DFT results

compound & space group & case & method & result \\
\hline
HfZrC & P3m1 & N substitutional on C (N$_{\mathrm{C}}$), on 1 of 9 sublattice sites & LDA & electronic density of states near the Fermi level (within about 0.4 eV) 0.813 states/eV per atom \\
CsZnCdBO3Cl2 & R3 & - & PBEsol & transverse sound velocity v$_t$ of the polycrystalline aggregate 1.761 km/s; elastic-constant Debye temperature T$_D$ 203.1 K; harmonic average of the effective mass of holes over crystal directions 2.347 m_e \\
chalcopyrite CuAlSe2 & I-42d & Ni substituting for Al, 1 in 10 & r2SCAN & net magnetic moment of the simulation cell (spin only) 2.999 Bohr magnetons; largest local magnetic moment (spin contribution) 1.313 Bohr magnetons \\
Cu$_2$SiSe$_3$(100) & Imm2 & slab thickness = 11.7 Å & HISS & electron affinity (EA) 4.81 eV \\
V$_5$Mo$_3$ & P4/mmm & Hf substitutional on Mo (Hf$_{\mathrm{Mo}}$) (site 2 of 2), on 1 of 12 sublattice sites & MACE-MPA-0 (machine-learned potential) & ΔE$_{sub}$ 1.10 eV \\
Ta4Mo & I4/mmm & - & PBEsol & average volume per atom 17.1 Å^3/atom \\
TiPtCuAl & F$\bar{4}$3m & neutral interstitial H atom (H$_{\mathrm{i}}$), periodic cell with 32 atoms & rev-vdW-DF2 & electronic density of states near the Fermi level (within about 0.4 eV) 0.358 states/eV per atom \\
In5NP2As2 & Cm & (010) surface, 8.2 Å film & HSE06 & electron affinity (EA) 3.99 eV \\
TiMnIrGe & F-43m & - & PBEsol & wavenumber of the lowest-lying optical phonon at the Brillouin zone centre (negative if imaginary) 201.6 cm⁻¹ \\
CdHg$_4$Te$_5$ & I$\bar{4}$ & - & PBEsol & C33 52.49 GPa; C44 20.41 GPa; Poisson's ratio (Hill) 0.350 \\
Cu$_2$Al$_3$ & P$\bar{3}$m1 & Ir substitutional on Al (Ir$_{\mathrm{Al}}$) (11-fold site), on 1 of 18 sublattice sites & SevenNet-0 (machine-learned potential) & ΔE$_{sub}$ -1.54 eV \\
La$_2$Ni & C2/m & neutral Ni vacancy (V$_{\mathrm{Ni}}$), periodic cell with 30 atoms & SG4 & electronic density of states near the Fermi level (within about 0.4 eV) 1.211 states/eV per atom \\